{"formula": "Ta4Re4C", "sg": "P4/mmm", "case": "(111) surface", "xc": "r2SCAN", "surface energy σ [J/m^2]": 3.28}
{"formula": "palladium boride Pd₇B₄", "sg": "C2/c", "case": "(1 0 0) slab", "xc": "r2SCAN", "surface energy σ [J/m^2]": 1.55}
{"formula": "NiCo3Sn6Te6", "sg": "P1", "case": "(001) surface", "xc": "r2SCAN", "surface energy σ [J/m^2]": 0.55}
{"formula": "chalcostibite copper antimony disulfide", "case": "(0 0 1) slab", "xc": "r²SCAN+rVV10", "surface energy σ [J/m^2]": 0.39}
{"formula": "Ti-Re-Be compound Ti₂ReBe", "sg": "P4/mmm", "case": "(1 1 0) slab", "xc": "r2SCAN", "surface energy σ [J/m^2]": 2.66}
{"formula": "sodium nickel germanide Na₂Ni₃Ge₅", "sg": "Ibam", "case": "(1 0 1) slab, no spin", "xc": "r²SCAN+rVV10", "surface energy σ [J/m^2]": 0.98}
{"formula": "nickel silicide Ni₇Si", "sg": "Fm3̄m", "case": "(2 1 1) slab", "xc": "PBEsol", "surface energy σ [J/m^2]": 2.57}
{"formula": "MgCd3Te4", "sg": "I-42m", "case": "(103) surface", "xc": "r²SCAN+rVV10", "surface energy σ [J/m^2]": 0.54}
{"formula": "zirconium sulfide Zr₂S", "sg": "Pnma", "case": "(1 0 1) slab", "xc": "r²SCAN+rVV10", "surface energy σ [J/m^2]": 1.69}
{"formula": "cerium hafnium oxide CeHfO₄", "sg": "I4₁/a", "case": "(1 1 0) slab", "xc": "r2SCAN", "surface energy σ [J/m^2]": 1.20}
{"formula": "vanadium dioxyfluoride", "sg": "Cc", "case": "(0 1 0) slab", "xc": "r²SCAN+rVV10", "surface energy σ [J/m^2]": 0.35}
{"formula": "europium gallium oxide Eu₃GaO", "sg": "Pm3̄m", "case": "(1 1 0) slab", "xc": "r2SCAN", "surface energy σ [J/m^2]": 0.73}
{"formula": "chromium boride Cr₅B₃", "sg": "I4/mcm", "case": "(3 1 0) slab, no spin", "xc": "r2SCAN", "surface energy σ [J/m^2]": 3.86}
{"formula": "pyrochlore manganese pyroantimonate", "case": "(1 0 0) slab", "xc": "r²SCAN+U", "remark": "perhaps lowered by a distortion", "surface energy σ [J/m^2]": 1.56}
{"formula": "yttrium hafnium nitride YHf₂N₂", "sg": "R3̄m", "case": "(011̄5) slab", "xc": "r2SCAN", "surface energy σ [J/m^2]": 1.48}
{"formula": "Y₇Ge₆Se₂₀", "sg": "P2/m", "case": "(0 0 1) slab", "xc": "r²SCAN+rVV10", "surface energy σ [J/m^2]": 0.13}
{"formula": "ordered Mg₀.₂₅Hg₀.₇₅Te", "sg": "I4̄2m", "case": "(1 0 2) slab", "xc": "r²SCAN+rVV10", "surface energy σ [J/m^2]": 0.31}
{"formula": "niobium molybdenum nitride NbMoN₃", "sg": "Cmcm", "case": "(1 3 1) slab", "xc": "r2SCAN", "surface energy σ [J/m^2]": 1.47}
{"formula": "Y-Hf compound Y₂Hf₃", "sg": "Pbcm", "case": "(1 0 0) slab", "xc": "r2SCAN", "surface energy σ [J/m^2]": 0.79}
{"formula": "YSc₂Ge₆SbTe₁₂", "sg": "C2/m", "case": "(1 1 0) slab", "xc": "r²SCAN+rVV10", "surface energy σ [J/m^2]": 0.42}
{"formula": "nickel gallium germanide Ni₃Ga₃Ge₂", "sg": "R3̄m", "case": "(101̄1) slab, no spin", "xc": "r2SCAN", "surface energy σ [J/m^2]": 1.23}
{"formula": "Bi2BeTa2O9", "sg": "Cc", "case": "(010) surface", "xc": "r2SCAN", "surface energy σ [J/m^2]": 1.11}
{"formula": "CsCuHfSe₂S", "sg": "Cmcm", "case": "(0 1 0) slab", "xc": "r2SCAN", "surface energy σ [J/m^2]": 0.27}
{"formula": "Y-Pd-Ag-Hg compound YPd₄AgHg", "sg": "I4̄m2", "case": "(1 0 1) slab", "xc": "r2SCAN", "surface energy σ [J/m^2]": 1.16}
{"formula": "barium iridium arsenide BaIrAs₂", "sg": "Cmcm", "case": "(0 0 1) slab", "xc": "PBEsol", "surface energy σ [J/m^2]": 0.76}
{"formula": "ordered Cd₀.₅Zn₀.₅In₂Se₂S₂", "sg": "F4̄3m", "case": "(3 1 0) slab", "xc": "r²SCAN+rVV10", "surface energy σ [J/m^2]": 0.66}
{"formula": "CuSeO4", "sg": "Pnma", "case": "(110) surface", "xc": "r²SCAN+U+rVV10", "surface energy σ [J/m^2]": 0.66}
{"formula": "lead thorium hafnium sulfide Pb₂ThHfS₆", "sg": "P2₁/c", "case": "(1 0 0) slab", "xc": "r2SCAN", "surface energy σ [J/m^2]": 0.60}
{"formula": "uranium zirconium phosphide U₃Zr₄P₈", "sg": "R3̄m", "case": "(011̄2) slab", "xc": "r2SCAN", "surface energy σ [J/m^2]": 0.93}
{"formula": "Sc-Hf-Zr compound Sc₆HfZr₂", "sg": "Amm2", "case": "(1 0 0) slab", "xc": "PBEsol", "surface energy σ [J/m^2]": 1.50}
{"formula": "lithium titanium tantalum nitride LiTiTa₃N₅", "sg": "C2/m", "case": "(1 0 1) slab", "xc": "r2SCAN", "surface energy σ [J/m^2]": 2.25}
{"formula": "iron nickel phosphide FeNiP", "sg": "P4/nmm", "case": "(1 1 1) slab", "xc": "r2SCAN", "surface energy σ [J/m^2]": 1.43}